Simulation summary

crystal  case  functional  remark  areal density of contacts from the film's Pb to the electrode's Ru [per nm²]  shortest length of contacts from the film's Pb to the electrode's Ru [Å]  mean length of contacts from the film's Pb to the electrode's Ru [Å]  areal density of contacts from the film's Pb to the electrode's Sr [per nm²]  shortest length of contacts from the film's Pb to the electrode's Sr [Å]  mean length of contacts from the film's Pb to the electrode's Sr [Å]
tetragonal (P4mm) PbTiO3(001) sandwiched between RuO2-terminated SrRuO3(001) electrodes under short-circuit conditions  25 cation planes thick, ending in PbO, cubic perovskite SrRuO3 strained to fit the film, abrupt single-domain model, at the interface that the polarization points toward  r2SCAN+rVV10  not checked against measurements  26.6  3.26  3.26  6.6  3.85  3.85